DFT results

With RPBE//rev-vdW-DF2, we obtain for Co(tmeda)Cl2 adsorbed on Si-terminated CoSi2(111) precovered with 2.7 N(CH3)2 per nm² (1.49 nm² cell, tmeda: tetramethylethylenediamine) (remark: the same calculation in rev-vdW-DF2 missed its lab check on clean surfaces; a bond is so stretched that an adsorbate may be little more than its pieces; includes a transfer of charge that depends on the cell, and is probably overstated; an adsorbed state may be short-lived; it binds differently on the clean surface) a change in adsorbate binding energy from the clean surface (positive = weakened, negative = strengthened) of 1.32 eV.
Calculations on the formation of Rh(acac)* and O* from RhO(acac)* on the Rh(100) facet (acac: acetylacetonate) with harmonic transition-state theory on RPBE//rev-vdW-DF2 yield a log10(kf/s⁻¹) at 200 °C of 6.5, a log10(kf/s⁻¹) at 300 °C of 7.7, a log10(kf/s⁻¹) at 400 °C of 8.5 and a log10(k_rev/s⁻¹) at 300 °C, per site at unit coverages of 7.6.